DFT results

A (112̄0)-oriented surface of Li₂ZnF₄ (No. 148) was studied in r2SCAN (remark: perhaps lowered by a distortion), where its surface energy equals 0.43 J/m².
Within r2SCAN, a (001)-oriented surface of LaB₂C (No. 55) is found to have a work function of 2.60 eV.
Ge₂OS (No. 148) was studied in HSE06, where its magnetic moment equals 0.00 μB per atom.
CaNiN (No. 131) was studied in r2SCAN+rVV10, where its formation energy equals -0.79 eV per atom.